First-principles data

Formula	Space group	Functional	Formation energy [eV per atom]	experiment
Si5V6	No. 72	RPBE//rev-vdW-DF2	-0.53	formation enthalpy = -542 kJ/mol (298 K, Knudsen effusion mass spectrometry)